First-principles data

When randomly placed Ag atoms on Cu sites in Cu [Fm-3m] (5.8 per 100 lattice sites) is calculated with PBEsol, the typical nearest-neighbor distance d(Ag–Ag) is 3.26 Å, the typical separation of Ag from its nearest Cu neighbour is 2.56 Å and the typical nearest-neighbor distance d(Cu–Cu) is 2.49 Å.